formula; space group; system; functional; remark; result; expt.
RuBiFe₂O₆; R3, No. 146; under 3 GPa pressure; PBE; -; net moment 0.10 μB per atom; -
Nb₃VB₄; Pm, No. 6; -; PET-OMat-S (machine-learned potential); -; bulk modulus 260 GPa; -
TaTi₃Si₄; Pmmm, No. 47; ε_biax = +1.5% in the (001) plane; PBEsol; -; "density of states within about 0.2 eV of the Fermi level 0.611 states/eV per atom; energy relative to the unstrained cell 3.100 meV/atom; mean in-plane stress, positive in tension 2.288 GPa"; -
Co; Fm3̄m, No. 225; biaxially strained by +2.4% in the (001) plane, cell otherwise fixed; PW91; -; net moment 1.68 μB per atom; unstrained Co (fcc, Fm-3m): saturation moment per atom = 1.7 μB (approximate value)
Mg₄SSe₂Te; Amm2, No. 38; -; LDA; -; bulk modulus 49 GPa; -
CoPtSi₂; P2₁, No. 4; -; PBE; -; volume 12.8 Å³ per atom; -
ordered In₀.₅Ga₀.₅Se; R3m, No. 160; +3% axial strain in the [11̄00] direction; rev-vdW-DF2; without LO-TO splitting; top optical phonon 252 cm⁻¹; -
TiZrGe; Cmcm; -1.2% biaxial strain in the (001) plane; PBEsol; -; "longest distance from Ti to its first shell of neighbours 3.345 Å; strain normal to the (001) plane 0.850 %"; -
β-Mn₃Al₉Si; -; -; PBE; -; calculated gap between filled and empty bands at the mesh's k-points, which can be wider than the band gap (0 if under 0.1 eV) 0.00 eV; -
NbNI; -; atomically thin sheet; PBEsol; -; density of states within about 0.2 eV of the Fermi level 0.522 states/eV per atom; -
ordered CdSe₀.₅Te₀.₅; R3m, No. 160; -; PBEsol; -; volume 31.2 Å³ per atom; -
Co2PtSi6; Immm; -; RPBE; -; density of states within about 0.2 eV of the Fermi level 0.281 states/eV per atom; -
Li₂RhAlO₄; P3̄m1, No. 164; -; GW (G₀W₀@PBE); -; calculated band gap 2.30 eV; -
Au; Im-3m; -; BLYP; doubtful; density of states within about 0.2 eV of the Fermi level 0.283 states/eV per atom; -
T′-Nd2CuO4; I4/mmm; -3% biaxial strain in the (001) plane; PBE; -; net moment 0.81 μB per atom; -
Mn₂Pt₃Ni₃; P4mm, No. 99; +2% axial strain in the [100] direction; PBEsol; -; net moment 1.14 μB per atom; -
Sb4Se3Te3; Pm; -1% uniaxial strain along [100]; PET-OMAD-S+D3(BJ) (machine-learned potential); -; volume 27.1 Å³ per atom; -
RuNiCuAl; P4mm, No. 99; -2% axial strain in the [001] direction; PBEsol; -; "lattice constant a 2.939 Å; lattice constant c 5.553 Å; density 8.666 g/cm³; mean distance to the nearest neighbour 2.472 Å; shortest distance from Ru to its first shell of neighbours 2.537 Å; longest distance from Ru to its first shell of neighbours 2.939 Å"; -
ordered Ta₀.₅Nb₀.₅Al₃; C2/m, No. 12; ε_biax = +1.2% in the (001) plane; PBEsol; -; volume 15.9 Å³ per atom; -
Sr₃GaNbO₇; I4mm, No. 107; -; PBEsol; -; volume 13.4 Å³ per atom; -
Zn5S4Se; R3m; -; PET-OMat-S (machine-learned potential); -; "shear modulus (Hill average) 32.53 GPa; Young's modulus (Hill average) 83.91 GPa; elastic constant C11 113.1 GPa; elastic constant C12 48.52 GPa; elastic constant C13 36.64 GPa; elastic constant C33 129.0 GPa"; -
AgLiClBr; P3m1; -; PET-OMat-S (machine-learned potential); -; bulk modulus 24 GPa; -
CuInGeSe₄; I4̄, No. 82; ε_biax = +2% in the (001) plane; PBEsol; -; volume 25.2 Å³ per atom; -
RbOH; P2₁/m, No. 11; ε_biax = -0.75% in the (010) plane; GW (G₀W₀@PBE); -; calculated band gap 5.85 eV; -